Calculated properties

Within WC, InBP2 (P3m1, No. 156) is found to have a V/N of 18 Å³/atom.

Li4Cl3Br (R-3m, No. 166) was studied in DFT-PBE, where its a-axis lattice constant equals 3.713 angstrom, its length of lattice vector c equals 36.34 angstrom, its ρ equals 2.456 g/cm^3, its mean NN distance equals 2.611 angstrom, its minimum distance from Li to its nearest neighbors equals 2.596 angstrom and its largest Li–ligand distance in the first coordination shell equals 2.694 angstrom.

Ca3ZrHf2O9 (P4/mmm, No. 123) was studied in SevenNet-0 (machine-learned potential) (remark: without LO-TO splitting), where its highest phonon wavenumber at q = 0 (without LO–TO splitting) equals 827 cm⁻¹.

LiAgSn (P6_3/mmc, No. 194) was studied in DFT (r2SCAN) (remark: doubtful: it includes the strain energy of another functional's geometry), where its formation enthalpy equals -0.2 eV per atom.

Within SevenNet-l3i5 (machine-learned potential), NaCrN2 (I-42d, No. 122) (biaxial ε∥ = -0.8%, (001) plane) is found to have a strain energy per atom of 0.380 meV/atom and a direction-averaged in-plane stress σip (positive for tension) of -0.575 GPa.

Ag5Cu2Al5 (P3m1, No. 156) (applied [1-100]–[11-20] shear of +3%) was studied in rev-vdW-DF2 (remark: doubtful), where its DOS within ~0.4 eV of EF equals 0.337 states/eV per atom and its strain energy per atom equals 0.124 meV/atom.

Within MACE-MPA-0 (machine-learned potential), lithium bismuthate (R-3c, No. 167) is found to have a V/N of 12 Å³/atom.

WSbI (P-6m2, No. 187) was studied in rev-vdW-DF2, where its total density of states (TDOS) at EF equals 0.916 states/eV per atom.

In2AlAsSb2 (P3m1) (on the lattice of Ga2AlAsSb2) was studied in DFT-PBEsol, where its mean NN distance equals 2.561 angstrom and its average nearest-neighbor distance at the 4-coordinate In site equals 2.642 angstrom.

Within DFT-PBE, nitratine (sodium nitrate) (at a pressure of 1.5 GPa) is found to have an ε(0) of 5. In the lab, NaNO3 (R-3c) at ambient pressure shows a static permittivity of 5.2 (293 K).

A nanosheet of ZnSn3O4 was studied in HSE06@PBE, where its calculated band gap Eg equals 3.4 eV.

Within DFT-PBEsol, YGe2TaO6 (Fm-3m, No. 225) is found to have a V/N of 14 Å³/atom.